Computed values

Formula & Case & Theory & Remark & Result \\
\hline
clean c-TaN(100) with a distorted structure & surface Ta atom (bonded to H and 5 N; 0.5 Å below the adsorbate-free surface's top heavy atom) beside reacted HI (split into I (on Ta) and H (on Ta)), at a coverage of 0.65/nm² & r²SCAN ΔSCF on r²SCAN+rVV10 geometries & its lab check passed, but had no case like this; the thin slab distorts; the surface is metastable, as it has a lower form; the slab is probably too thin, so it may be 0.4 eV off; its calibration, in a metal, may not carry over; other products may be lower & Ta 4f7/2 core-level binding energy (CLBE, Fermi-level reference, aligned to one measured peak) 23.85 eV \\
p(2×2)-O/Ir(111) (0.25 ML, fcc hollow) & Ta atom (bonded to 5 F, and to O of the surface) of intact adsorbed TaF5, at a coverage of 0.98/nm² & r²SCAN ΔSCF on r²SCAN+rVV10 geometries & its lab check passed, but had no case like this; its calibration, in a metal, may not carry over; a bond of the surface opens; less sure for a transition metal in a compound & Ta 4f7/2 core-level binding energy (CLBE, Fermi-level reference, aligned to one measured peak) 25.66 eV \\
bare Ta(110) & surface Ta atom (bonded to 10 Ta, and to Cl and Si of the adsorbate; 0.1 Å above the adsorbate-free surface's top heavy atom) beside the adsorbed product of the step SiH2Cl* → SiH2* + Cl* (earlier: SiH2Cl2 dissociates at its bond to Cl), coverage 0.81 per nm² & RPBE ΔSCF on r²SCAN+rVV10 geometries & its lab check passed, but had no case like this; the product may have lower forms & Ta 4f7/2 core-level binding energy (CLBE, Fermi-level reference, aligned to one measured peak) 22.04 eV; Ta 4f7/2 core-level shift with respect to the substrate line 0.47 eV \\
β-Si3N4(0001) with 6.0 F and 6.0 NH per nm² & Ta atom (bonded to 5 Cl, and to F of the surface) of intact adsorbed TaCl5, coverage 0.67 per nm² & r²SCAN ΔSCF on r²SCAN+rVV10 geometries & its lab check passed, but had no case like this; its calibration, in a metal, may not carry over; less sure, as electrons probably drifted into a level that the hole pulls down; less sure for a transition metal in a compound & Ta 4f7/2 binding energy (referenced to the vacuum level of the adsorbate-free surface, calibrated to one measured line) 32.82 eV \\
La$_2$O$_3$(0001) (hexagonal, hydroxylated, 10.0 OH/nm²) & Ta atom (in C6H18N3Ta; bonded to 3 N, and to 3 O of the surface) of the adsorbed product of the step O-H* + O-Ta(NMe2)4* → (O)2Ta(NMe2)3* + HNMe2 (earlier: Ta(NMe2)5 binds at O-H and loses NMe2 as HNMe2), at a coverage of 0.83/nm² & HSE06 ΔSCF on r²SCAN+rVV10 geometries & its lab check passed, but had no case like this; one of several forms of this termination; the surface is metastable, as it has a lower form; its calibration, in a metal, may not carry over; the product may have lower forms; a little less sure, as it converged slowly; less sure for a transition metal in a compound & Ta 4f7/2 binding energy (referenced to the vacuum level of the adsorbate-free surface, calibrated to one measured line) 28.13 eV \\
hydroxylated wurtzite ZnO(10$\bar{1}$0) (OH_t 3.0 nm⁻², OH_br 3.0 nm⁻², H$_2$O 3.0 nm⁻²) & Ta atom (in C8H24N4Ta; bonded to 4 N, and to O of the surface) of the adsorbed product of the step O-H* + Ta(NMe2)5 → O-Ta(NMe2)4* + HNMe2, at a coverage of 0.75/nm² & r²SCAN ΔSCF on r²SCAN+rVV10 geometries & its lab check passed, but had no case like this; its calibration, in a metal, may not carry over; the product may have lower forms; less sure for a transition metal in a compound & Ta 4f7/2 binding energy (referenced to the vacuum level of the adsorbate-free surface, calibrated to one measured line) 29.01 eV \\